crystal, symmetry, functional, mass per unit volume [g/cm³], formation energy ΔE_cp relative to the most competing phases [meV atom⁻¹], cohesion energy [eV/atom], Fermi-level density of states [per eV per atom]
orthorhombic RhHfSi, "Pnma, orthorhombic", GGA-PBE, 10.79, -105, 6.62, 0.72